crystal, symmetry, system, functional, remark, result
RbCrS2O8, P-3, "H_O defect (4-fold site), 1 in 24", EV93, -, net spin magnetisation per cell 10 μ_B; highest spin moment of any atom 3.128 μ_B
elpasolite Rb2NaInF6, -, "Mn_Na defect, 1 in 4", WC, "doubtful: the moment doesn't fit the electron count, so bands are partly filled on this k-mesh", net spin magnetisation per cell 5.407 μ_B; highest spin moment of any atom 4.611 μ_B
CrPt6Cu, Fm-3m, "neutral Cu vacancy, 32-atom cell", BEEF-vdW, doubtful, net spin magnetisation per cell 10.76 μ_B
Zr2CrZn, P4/mmm, "Ni_Cr defect, 1 in 8", PBEsol, doubtful: two programs disagree under PBEsol, net spin magnetisation per cell 3.059 μ_B
Ge2N2O, Cmc21, "Re substituting for Ge, 25% Re", vdW-DF-C09, -, net spin magnetisation per cell 0.996 μ_B; highest spin moment of any atom 0.654 μ_B
SnGe5Si8, Cm, "neutral Ge vacancy (next to 1 Ge, 1 Si and 2 Sn), 42-atom cell", PBEsol, doubtful, net spin magnetisation per cell 0.168 μ_B; highest spin moment of any atom 0.028 μ_B
Fr2NaAsBr6, Fm-3m, "Ti_As defect, 1 in 4", HSE06, -, net spin magnetisation per cell 1 μ_B; highest spin moment of any atom 0.906 μ_B
Ba3Rh2BiO9, P-3m1, "Bi_i^0 defect, 30-atom cell", PBEsol, "doubtful: the moment doesn't fit the electron count, so bands are partly filled on this k-mesh", net spin magnetisation per cell 2.866 μ_B; highest spin moment of any atom 0.713 μ_B
KReBr6, R-3, "Mn_Re defect, 1 in 4", r2SCAN+SOC, doubtful, net spin magnetisation per cell 7.818 μ_B; highest spin moment of any atom 3.283 μ_B
Ta2VO6, P42/mnm, "Pt substituting for Ta, 1 in 8", r2SCAN-L, "not the ground state; doubtful: the moment doesn't fit the electron count, so bands are partly filled on this k-mesh", net spin magnetisation per cell 10.33 μ_B; highest spin moment of any atom 2.215 μ_B
In7P3As4, R3m, "v_In^0 defect (site 2 of 7), 42-atom cell", PBEsol, "doubtful: the moment doesn't fit the electron count, so bands are partly filled on this k-mesh", net spin magnetisation per cell 0.667 μ_B; highest spin moment of any atom 0.108 μ_B
H3CuZnO3Cl, P21/m, "neutral H interstitial, 36-atom cell", PBEsol+U, -, net spin magnetisation per cell 3 μ_B; highest spin moment of any atom 0.659 μ_B